WLaSrRbO6 [F-43m] by HSE06@PBE -> theoretical minimum direct band gap 4.298 eV
InCu2LaO4 [C2/m] by DFT-PBE -> theoretical minimum direct band gap 1.183 eV
P2Se3 [P21/c], with the lattice vectors of As2Se3 by PBE+D3 -> theoretical minimum direct band gap 1.406 eV
InGaYN3 [Cm] by HSE06@PBE -> theoretical minimum direct band gap 2.860 eV
Mo4Se7Te [Pm], (001) in-plane biaxial strain of +4.5%, no out-of-plane cell relaxation by DFT (LDA) -> theoretical minimum direct band gap 0.796 eV
HgPbSe2, 2D slab by PBEsol+D3 -> theoretical minimum direct band gap 0.680 eV
BiCl3, 2D slab, +1.6% in-plane uniaxial strain perpendicular to the shortest lattice vector by DFT (LDA) -> theoretical minimum direct band gap 3.349 eV
In2Ca3P4 [Pnnm] by DFT-PBEsol -> theoretical minimum direct band gap 0.701 eV
InGe2SbS5, 2D slab, biaxial strain ε_∥ = +3.6% by DFT-PBE -> theoretical minimum direct band gap 0.835 eV
SnSc2SrO6 [R32], at 12 gigapascals by r2SCANh -> theoretical minimum direct band gap 2.616 eV
Hf2S3Se, sheet by DFT-PBEsol -> theoretical minimum direct band gap 0.808 eV
ScBN2 [P-62m], on the lattice of GaBN2 by DFT (LDA) (remark: doubtful: the gap is so narrow that the bands may be crossed or inverted) -> theoretical minimum direct band gap 0.546 eV
In4TeSeS2 [P3m1] by PBEsol0 -> theoretical minimum direct band gap 1.080 eV
SnSi4Ge5 [I-4], +0.8% [001] uniaxial strain by DFT (LDA) -> theoretical minimum direct band gap 1.149 eV
PbSnBr4 [P2/m], under +3.6% shear between [010] and [001] by SCAN -> theoretical minimum direct band gap 2.405 eV
B3 AlP, +1% equibiaxial strain in (110) by DFT (LDA) -> theoretical minimum direct band gap 3.008 eV [experimental value: unstrained AlP (zincblende, F-43m): smallest direct gap 3.62 eV (298 K)]
CdMg2Ge3O6 [Cm], at 6 gigapascals by DFT-PBEsol -> theoretical minimum direct band gap 1.022 eV
NbTaLi2O6 [R-3], -2.4% [0001] uniaxial strain by HSE06@PBE -> theoretical minimum direct band gap 4.864 eV
ZnSnCd2O4 [Pmm2] by HSE06@PBE -> theoretical minimum direct band gap 2.502 eV
half-Heusler TiCoSb [F-43m], +1.2% uniaxial strain along [110] by PBE0 -> theoretical minimum direct band gap 3.174 eV
GeSiO4 [I-4], -2% equibiaxial strain in (001) by optB88-vdW -> theoretical minimum direct band gap 4.668 eV
Cs4HFBr2 [Cmmm], on the lattice of Cs4HFI2 by PBE0@PBE -> theoretical minimum direct band gap 4.722 eV
ScN [P63/mmc], under +3.38% shear between [0001] and [1-100] by DFT-HSE06 -> theoretical minimum direct band gap 2.238 eV [experimental value: unstrained ScN (rock-salt, Fm-3m): smallest direct gap 2.1 eV]
B1 LiH by DFT-PBE -> theoretical minimum direct band gap 2.985 eV